When MgCd2Se2S (Cmc21) is calculated with r2SCAN+rVV10, the electron effective mass along the c axis is 0.18 m_0, the electron effective mass m_e* along the a direction is 0.18 m_0 and the electron m* (∥ b) is 0.19 m_0. When CuHgPtO4 (Imma) is calculated with r2SCAN meta-GGA, the electron m* (∥ b) is 0.38 m_0, the electron effective mass along the c axis is 0.46 m_0 and the electron effective mass m_e* along the a direction is 0.55 m_0. We ran r2SCAN+rVV10 on rhombohedral Tl₂SrO₂ (R3̄m) and found that its effective mass of conduction electrons within the a–b plane is 0.34 m_0 and its electron effective mass along the c axis is 0.20 m_0. When FeTaO4 (Pnc2) is calculated with r2SCAN+U, the electron m* (∥ b) is 4.6 m_0 and the electron effective mass m_e* along the a direction is 21 m_0. When tetragonal Tl₄OF₂ (I4̄2m) is calculated with r2SCAN+rVV10, the effective mass of conduction electrons within the a–b plane is 0.21 m_0 and the electron effective mass along the c axis is 0.88 m_0. When monoclinic Ag₃GeP₇ (P2₁/m) is calculated with r2SCAN meta-GGA, the electron effective mass m_e* at 16° from the (001) normal is 0.32 m_0, the electron m* (∥ b) is 0.38 m_0 and the electron effective mass in a direction tilted 16 degrees from the a axis is 0.66 m_0. When Ba5Re3O15Br (P63cm) is calculated with r2SCAN meta-GGA, the effective mass of conduction electrons within the a–b plane is 38 m_0 and the electron effective mass along the c axis is 24 m_0. When monoclinic Tl₃Ac₂NpS₆ (C2/m) is calculated with r2SCAN+rVV10, the electron effective mass in a direction tilted 6 degrees from the a axis is 0.77 m_0, the electron m* (∥ b) is 0.90 m_0 and the electron effective mass m_e* at 6° from the (001) normal is 2.2 m_0. When K2IF (P4/nmm) is calculated with r2SCAN+rVV10, the effective mass of conduction electrons within the a–b plane is 0.38 m_0 and the electron effective mass along the c axis is 0.48 m_0. When trigonal K₆OSe₂ (P3̄m1) is calculated with r2SCAN+rVV10, the effective mass of conduction electrons within the a–b plane is 0.36 m_0 and the electron effective mass along the c axis is 0.34 m_0. When monoclinic CaPa₂Se₆ (C2/m) is calculated with r2SCAN+rVV10, the electron m* (∥ b) is 9.4 m_0, the electron effective mass in a direction tilted 11 degrees from the a axis is 12 m_0 and the electron effective mass m_e* at 11° from the (001) normal is 25 m_0. We ran r2SCAN+rVV10 on hexagonal Ca(SeH)I (P6₃mc) and found that its effective mass of conduction electrons within the a–b plane is 0.57 m_0 and its electron effective mass along the c axis is 1.6 m_0.